First-principles data

Sc2AgSi2 [P4/mbm], neutral Sc-on-Ag antisite, 30-atom cell, from the pure elements by BLYP (remark: doubtful: it includes the strain energy of another functional's geometry) => formation enthalpy -0.21 eV
Sr4Mg3Al [P4/mmm], neutral Al interstitial, 32-atom cell, from the pure elements by r2SCAN meta-GGA => formation enthalpy 0.98 eV
Ta₄Mg₅ [I4/mmm, #139] by r2SCAN meta-GGA => heat of formation 0.18 eV atom⁻¹
BaSr2Fe2SnO9 [P-3m1] by PBEsol+SOC => magnetic moment 0.52 μB/atom
Ir₄Mn [I4/m, #87], (110)-oriented surface, 12.7 Å slab by DFT-LDA (remark: not the ground state) => electron work function 5.47 eV
CoPt3Ni4 [P4/mmm] by GGA-PBEsol => near-Fermi-level density of states (DOS, window half-width ≈ 0.4 eV) 1.411 states/eV per atom, spin polarization ratio near the Fermi energy -43.88 %, max. atomic spin moment m_s 1.853 μB
Ni2Ge [P63/mmc], Mn substituting for Ge, 25% Mn by rMS-RPBEl => near-Fermi-level density of states (DOS, window half-width ≈ 0.4 eV) 0.646 states/eV per atom, spin polarization ratio near the Fermi energy -8.05 %, total magnetization of the cell 5.102 μB, max. atomic spin moment m_s 3.628 μB
Al₂Rh [P6̄2m, #189], (101̄0)-oriented surface, 18.4 Å slab by MVS => calculated band gap 0.00 eV
NbTaCl₆Br₂ [C2, #5] by rev-vdW-DF2 => effective mass of electrons 1.98 m_0
CdMgSSe [Pmc2₁, #26], (010)-oriented surface, 7.2 Å slab by PBEsol+D3 => E_vac − E_VBM 6.05 eV
CuBaO₂ [P3₁21, #152], (101̄0)-oriented surface, 16.3 Å slab by OFR2 => electron work function 3.68 eV
SnIn₇As₅Sb [P1, #1], two widely spaced dopants by HSE06 hybrid DFT => calculated HOMO-LUMO energy gap ΔE_HL 0.000 eV